Calculated properties

compound	case	method	remark	result
AlH(CH3)F* → AlHF* + CH3* on Al/Ru-terminated RuAl(110)	-	optB88-vdW//rev-vdW-DF2	this method puts whole depositions too far uphill	energy of reaction with all species adsorbed separately -0.05 eV
a-Si3N4 with 4.3 NH2/nm² and 4.3 NH/nm²	etch step (*N)3Si(OH) + H2O(g) + H2O(g) → (*N)2Si(OH)2 + *NH + H2O(g) (H2O breaking the Si-N back bond, with a second H2O as the proton's relay), at the Si that starts bonded to O at 1.65, N at 1.73, N at 1.78 and N at 1.79 Å, whose 1.78 Å bond breaks, 1.16 nm² cell	rev-vdW-DF2//r2SCAN+rVV10	not checked against measurements; its edge-sharing tetrahedra may be unusually reactive; one patch of a glass that a learned potential made; one site of one small amorphous model; the surface is metastable, as it has a lower form	reaction energy ΔEr (free reactants → free products) -0.01 eV; reaction energy from separated reactants to adsorbed products -0.50 eV